Computed values

Task: estimate the MACE-MPA-0 (machine-learned potential) result for a (010) slab of CrIr5 [Cmmm] (film 5.7 angstroms in thickness).
Answer: surface energy σ 2.70 J/m^2

Task: estimate the HSE06 hybrid DFT result for a (100) slab of Ti3Ru4Al [I4/mmm] (film 8.6 angstroms in thickness).
Answer: vacuum work function 4.50 eV